Calculated properties

When cyclo[CCH2CHCHCCH2CHCH](ads) + O(ads) → cyclo[CCH2CHCHCCHCHCH](ads) + OH(ads) on Rh(100) is calculated with harmonic transition-state theory on rev-vdW-DF2 (remark: this method missed its lab check on barriers; a lower path, on which other bonds change too, may exist), the log10 of the forward rate constant in site⁻¹ s⁻¹ at 200 °C and unit coverages is 3.0, the log10 of the forward rate constant in site⁻¹ s⁻¹ at 300 °C and unit coverages is 4.7, the log10 of the forward rate constant in site⁻¹ s⁻¹ at 400 °C and unit coverages is 5.9 and the log10 of the reverse rate coefficient in s⁻¹ per surface site at 300 °C, for unit coverages of the reacting species is 3.5.